Simulation summary

argutite (germanium dioxide), oxygen–germanium divacancy (V_O–V_Ge), charge -1, spin 1/2, about Cs symmetry, nucleus: Ge with 6 O at 1.87 to 1.95 Å, 3.36 Å from the atom with the most spin | r2SCAN on HSE06 geometries | CQ(⁷³Ge) 16.2 MHz | Voronoi spin population of the atom -0.001 electrons
alpha-Al2O3 (R-3c), Ge on Al's site next to a vacancy of O, charge 0, spin 1/2, about C1 symmetry, nucleus: Ge with 3 O at 1.95 to 2.20 Å, part of the defect and with the most spin | PBEsol on HSE06 geometries | CQ(⁷³Ge) 52.1 MHz | Voronoi spin population of the atom 0.257 electrons
α-quartz SiO2 (P3221), C on Si's site next to Ge on Si's site, charge -1, spin 1/2, about C1 symmetry, nucleus: Ge with 4 O at 1.80 to 2.00 Å, part of the defect and with the most spin | hybrid DFT (HSE06) (remark: this charge is never the stable one) | CQ(⁷³Ge) 40.5 MHz | EFG asymmetry parameter η 0.35 | Voronoi spin population of the atom 0.464 electrons | site-projected net spin of s character (PAW sphere) 0.241 electrons | PAW-sphere p spin population of the atom 0.093 electrons | atomic d spin population ρd (PAW sphere) 0.008 electrons
wurtzite AlN (P63mc), Ge on N's site, charge +1, spin 1, about Cs symmetry, nucleus: Ge with 4 Al at 2.28 to 2.42 Å, part of the defect and with the most spin | hybrid DFT (HSE06) | CQ(⁷³Ge) 140 MHz | EFG asymmetry parameter η 0.01 | Voronoi spin population of the atom 0.933 electrons | site-projected net spin of s character (PAW sphere) 0.014 electrons | PAW-sphere p spin population of the atom 0.628 electrons | atomic d spin population ρd (PAW sphere) 0.003 electrons
ordered Hf0.5Zr0.5O2 (Pc), Ge substitutional on Hf (Ge_Hf), polar orthorhombic phase, Hf and Zr in alternate (001) planes, charge -1, spin 1/2, about C1 symmetry, nucleus: Ge with 3 O at 1.85 to 1.93 Å, part of the defect and with the most spin | PBEsol on HSE06 geometries (remark: this charge is never the stable one; the sign means little, as η is near 1) | CQ(⁷³Ge) -24.2 MHz